DFT results

dimerized Si(100)-(2×1) surface saturated with one Cl atom per dimer atom, reaction Mo(PhEt)2 → Mo(PhEt)* + PhEt (Mo(PhEt)2 = bis(ethylbenzene)molybdenum), supercell area 1.18 nm², p_gas = 10 Pa
functional: transition-state theory on HSE06-D3(BJ)//r2SCAN+rVV10
remark: r2SCAN+rVV10 missed its lab check on sticking probabilities; a lower path may exist; a structure isn't fully relaxed; an electron probably moves on adsorption; from a constrained structure, not a true saddle; its electronic state is in doubt; with estimated vibrations
log10 of the net rate per site in s⁻¹ at 150 °C, for this reaction in the absence of competing ones: -19.8
log10 of the net rate per site in s⁻¹ at 250 °C, for this reaction in the absence of competing ones: -16.7
log10 of the net rate per site in s⁻¹ at 350 °C, for this reaction in the absence of competing ones: -14.5
log10 of the net rate per site in s⁻¹ at 450 °C, for this reaction in the absence of competing ones: -12.9

hydroxylated m-ZrO2(-111) slab carrying 4.5 bridging OH per nm², reaction [C2H5O]* + Ru(tmm)(CO)3 → [C2H5O]Ru(tmm)(CO)2* + CO (Ru(tmm)(CO)3 = tricarbonyl(trimethylenemethane)ruthenium) at a full inhibitor layer of ethanol (bound by EtOH + OH* → C2H5O* + H2O; 4.5 per nm²), 1.33 nm² supercell
functional: rev-vdW-DF2//r2SCAN+rVV10
remark: not checked against measurements; an unconfirmed saddle
transition-state level, with the zero of energy at the separated reactants: 1.90 eV
activation barrier from the adsorbed state: 2.28 eV

wurtzite CoO(0001) with 5.7 bridging OH per nm² (a model of cobalt's native oxide), reaction MoCl5 → MoCl4* + Cl* at a full inhibitor layer of butylphosphonic acid (bound by BuPO3H2 → PC4H10O3* + H*; 2.8 per nm²), less one molecule per cell,, 1.40 nm² cell
functional: HSE06-D3(BJ)//r2SCAN+rVV10
remark: not checked against measurements; from a constrained structure, not a true saddle; its electronic state is in doubt
transition-state level, with the zero of energy at the separated reactants: -1.85 eV
activation barrier from the adsorbed state: -0.03 eV
ΔETS = ETS(with inhibitor) − ETS(without inhibitor), best site on each surface: 2.37 eV

bare W(110), H2 adsorbed on a full inhibitor layer of trimethylamine (bound by NMe3 → C3H8N* + ½ H2; 3.4 per nm²), 1.48 nm² cell
functional: r2SCAN+rVV10
remark: this method missed its lab check on layers' densities and losses
molecular adsorption energy, E(surface + molecule) − E(surface) − E(molecule): -0.06 eV

Si0.5Ge0.5(100):OH,H with OH on Si and H on Ge in each dimer, alternating sides along the row, reaction O-[C3H9Si]* + Hf(NMe2)4 → O-Hf(NMe2)3* + [C3H9Si]NMe2 (Hf(NMe2)4 = tetrakis(dimethylamido)hafnium) at a full inhibitor layer of (dimethylamino)trimethylsilane (bound by SiMe3(NMe2) + H* → SiC3H9* + C2H7N; 3.3 per nm²), less one molecule per cell,, supercell area 1.22 nm², p_gas = 10 Pa
functional: transition-state theory on r2SCAN+rVV10
remark: not checked against measurements; from a constrained structure, not a true saddle; one random arrangement of the alloy; with estimated vibrations
log10 of the pre-exponential factor for the reaction from the adsorbed state in s⁻¹ at 250 °C: 8.8
log10 of the first-order rate constant for reaction of the adsorbed species, in s⁻¹, at 250 °C: -14.3

disordered RuO2 adlayer on Ru(0001) with surface OH coverage of 3.8 per nm² (model of native RuOx on Ru), reaction HfCpCl3 → Hf(C5H5)Cl2* + Cl* (HfCpCl3 = trichloro(cyclopentadienyl)hafnium), supercell area 1.57 nm², p_gas = 10 Pa
functional: transition-state theory on optB88-vdW//r2SCAN+rVV10
remark: r2SCAN+rVV10 missed its lab check on sticking probabilities; a structure isn't fully relaxed; an unconfirmed saddle; includes a change of the surface's moments; its electronic state is in doubt; one patch of a glass that a learned potential made; the product can fall back, so it assumes a further step that takes 1 s; with estimated vibrations
log10 of the net rate per site in s⁻¹ at 150 °C, for this reaction in the absence of competing ones: 2.8
log10 of the net rate per site in s⁻¹ at 250 °C, for this reaction in the absence of competing ones: 2.2
log10 of the net rate per site in s⁻¹ at 350 °C, for this reaction in the absence of competing ones: 1.2
log10 of the net rate per site in s⁻¹ at 450 °C, for this reaction in the absence of competing ones: -1.0

bare TiN(100) slab, reaction Mo(CO)6 → MoC6O6* (in which its C bonds to the surface's N), 1.16 nm² supercell
functional: r2SCAN+rVV10
remark: not checked against measurements
E(adsorbed products) − E(separated reactants): -1.42 eV

m-HfO2(-111) with surface hydroxyls present as bridging OH (2.3 nm⁻²) and terminal OH (2.3 nm⁻²), reaction O-H* + RuO4 → O-RuO3(OH)*, 1.31 nm² supercell
functional: rev-vdW-DF2//r2SCAN+rVV10
remark: not checked against measurements; other bonds change too; the reference surface relaxed to a lower form; the surface rearranged as it relaxed
E(adsorbed products) − E(separated reactants): -0.67 eV

bare (111) face of copper, dicarbonyl(cyclopentadienyl)cobalt adsorbed on a full inhibitor layer of aniline (bound by aniline → C6H6N* + ½ H2; 5.4 per nm²), less one molecule per cell,, 1.48 nm² supercell
functional: rev-vdW-DF2//r2SCAN+rVV10
remark: not checked against measurements
molecular adsorption energy, E(surface + molecule) − E(surface) − E(molecule): -0.40 eV

Mo native oxide, modeled as a-MoO3 with 4.1 OH/nm², reaction O-H* + MoO2Cl2 → O-MoO2Cl* + HCl at a full inhibitor layer of bis(dimethylamino)dimethylsilane (bound by SiMe2(NMe2)2 + H* → SiC4H12N* + C2H7N; 2.0 per nm²), 1.46 nm² supercell
functional: HSE06-D3(BJ)//r2SCAN+rVV10
remark: not checked against measurements; from a constrained structure, not a true saddle; one patch of a glass that a learned potential made
transition-state level, with the zero of energy at the separated reactants: 0.27 eV
activation barrier from the adsorbed state: 1.03 eV
ΔETS = ETS(with inhibitor) − ETS(without inhibitor), best site on each surface: 0.01 eV

bare (0001) face of cobalt, reaction [C2H5O]* + MoCl5 → Cl* + [C2H5O]MoCl4* at a full inhibitor layer of ethanol (bound by EtOH → C2H5O* + ½ H2; 5.4 per nm²), less one molecule per cell,, supercell area 1.47 nm², p_gas = 10 Pa
functional: transition-state theory on optB88-vdW//r2SCAN+rVV10
remark: not checked against measurements; from a constrained structure, not a true saddle; its electronic state is in doubt; the product can fall back, so it assumes a further step that takes 1 s; the reference layer relaxed to a lower form; with estimated vibrations
log10 of the net rate per site in s⁻¹ at 250 °C, for this reaction in the absence of competing ones: 0.9
log10 of the net rate per site in s⁻¹ at 400 °C, for this reaction in the absence of competing ones: 3.1
log10 of the net rate per site in s⁻¹ at 550 °C, for this reaction in the absence of competing ones: 2.6

bare (0001) face of ruthenium, reaction Ru(EtCp)2 → C14H17Ru* + H* (by C-H scission; Ru(EtCp)2 = bis(ethylcyclopentadienyl)ruthenium) at a full inhibitor layer of butyl(dimethylamino)dimethylsilane (bound by SiMe2(nBu)(NMe2) → SiC8H20N* + ½ H2; 1.9 per nm²), less one molecule per cell,, 1.57 nm² supercell
functional: rev-vdW-DF2//r2SCAN+rVV10
remark: not checked against measurements; the inhibitors move aside, over an unknown barrier
E(adsorbed products) − E(separated reactants): -2.44 eV

OH-terminated α-cristobalite SiO2(101) (single silanols, 4.9 OH/nm²), reaction O-[C3H9Si]* + MoCl5 → O-MoCl4* + [C3H9Si]Cl at a full inhibitor layer of (dimethylamino)trimethylsilane (bound by SiMe3(NMe2) + H* → SiC3H9* + C2H7N; 2.5 per nm²), supercell area 1.63 nm², p_gas = 10 Pa
functional: transition-state theory on rev-vdW-DF2//r2SCAN+rVV10
remark: not checked against measurements; a higher saddle may lie on the way; with estimated vibrations
log10 of the net rate per site in s⁻¹ at 250 °C, for this reaction in the absence of competing ones: -28.8
log10 of the net rate per site in s⁻¹ at 400 °C, for this reaction in the absence of competing ones: -22.8
log10 of the net rate per site in s⁻¹ at 550 °C, for this reaction in the absence of competing ones: -19.0

amorphous Al2O3 bearing 7.2 fluorine atoms per square nanometer, reaction F* + Hf(MeCp)2Me(OMe) → Me* + Hf(MeCp)2F(OMe) (Hf(MeCp)2Me(OMe) = methoxo(methyl)bis(methylcyclopentadienyl)hafnium), supercell area 2.22 nm², p_gas = 10 Pa
functional: transition-state theory on optB88-vdW//r2SCAN+rVV10
remark: r2SCAN+rVV10 missed its lab check on sticking probabilities; a lower path may exist; an unconfirmed saddle; one patch of a glass that a learned potential made; the slab has a lower form; with estimated vibrations
log10 of the first-order rate constant for reaction of the adsorbed species, in s⁻¹, at 250 °C: -2.5

amorphous InGaZnO4 with 6.9 OH/nm², reaction Ru(dmbd)(CO)3 → Ru(dmbd)(CO)2* + CO (Ru(dmbd)(CO)3 = tricarbonyl(2,3-dimethylbutadiene)ruthenium), supercell area 1.16 nm², p_gas = 10 Pa
functional: transition-state theory on rev-vdW-DF2//r2SCAN+rVV10
remark: this method missed its lab check on sticking probabilities; one patch of a glass that a learned potential made; the slab has a lower form
log10 of the net rate per site in s⁻¹ at 150 °C, for this reaction in the absence of competing ones: -10.7
log10 of the net rate per site in s⁻¹ at 250 °C, for this reaction in the absence of competing ones: -8.9
log10 of the net rate per site in s⁻¹ at 350 °C, for this reaction in the absence of competing ones: -7.7
log10 of the net rate per site in s⁻¹ at 450 °C, for this reaction in the absence of competing ones: -6.8

clean CoSi2(111) terminated by a Si-Co-Si trilayer, reaction MoCl5 → MoCl4* + Cl* at a full inhibitor layer of aniline (bound by aniline → C6H6N* + H*; 3.6 per nm²), less one molecule per cell,, 1.10 nm² supercell
functional: r2SCAN+rVV10
remark: not checked against measurements; from a constrained structure, not a true saddle
transition-state level, with the zero of energy at the separated reactants: -1.89 eV
activation barrier from the adsorbed state: 0.64 eV
ΔETS = ETS(with inhibitor) − ETS(without inhibitor), best site on each surface: 1.37 eV

amorphous Si3N4 with 4.3 NH2 and 4.3 NH per nm², reaction [C2H3O2]* + MoCp2H2 → H* + [C2H3O2]MoH(C5H5)2 (MoCp2H2 = bis(cyclopentadienyl)dihydridomolybdenum) at a full inhibitor layer of acetic acid (bound by AcOH + NH2* → C2H3O2* + NH3; 4.3 per nm²), 1.16 nm² cell
functional: r2SCAN+rVV10
remark: one patch of a glass that a learned potential made; the slab has a lower form
qB(reacting Si, TS) from Bader charge analysis: 3.13 e
qB(reacting O, TS) from Bader charge analysis: -1.34 e
qB(reacting Mo, TS) from Bader charge analysis: 1.46 e
qB(reacting H, TS) from Bader charge analysis: -0.68 e

amorphous TiO2 with 4.1 OH per nm², carrying the product of O-H* + Ru(dmpd)2 → O-Ru(dmpd)* + Hdmpd, reaction Ru(dmpd)* + H2 → RuH(dmpd)* + H* (with that H on an atom that held the fragment), 1.46 nm² cell, gas at 10 Pa
functional: transition-state theory on optB88-vdW//r2SCAN+rVV10
remark: not checked against measurements; one patch of a glass that a learned potential made; the precursor's own reaction is doubtful; the product can fall back, so it assumes a further step that takes 1 s
log10 of the net rate per site in s⁻¹ at 150 °C, for this reaction in the absence of competing ones: -6.0
log10 of the net rate per site in s⁻¹ at 250 °C, for this reaction in the absence of competing ones: -6.9
log10 of the net rate per site in s⁻¹ at 350 °C, for this reaction in the absence of competing ones: -7.5
log10 of the net rate per site in s⁻¹ at 450 °C, for this reaction in the absence of competing ones: -7.9

hydroxylated w-ZnO(0001) with 5.6 bridging OH nm⁻², HfCl4 adsorbed on a full inhibitor layer of butanethiol (bound by BuSH + OH* → C4H9S* + H2O; 5.5 per nm²), 1.44 nm² supercell
functional: optB88-vdW//r2SCAN+rVV10
remark: not checked against measurements; the polar slab has an unscreened field
molecular adsorption energy, E(surface + molecule) − E(surface) − E(molecule): -0.45 eV

amorphous WO3 surface bearing 4.1 OH groups per square nanometer, a model of the native oxide on W metal, tricarbonyl(1,3-cyclohexadiene)ruthenium adsorbed, 1.46 nm² supercell
functional: r2SCAN+rVV10
remark: one patch of a glass that a learned potential made
μ_cell(after adsorption) − μ_cell(before adsorption), positive for the positive end outward: 0.05 e Å
zero-point vibrational energy correction to E_ads: 0.02 eV
entropy change on adsorption (harmonic approximation, 250 °C, 1 bar): -189 J/(mol K)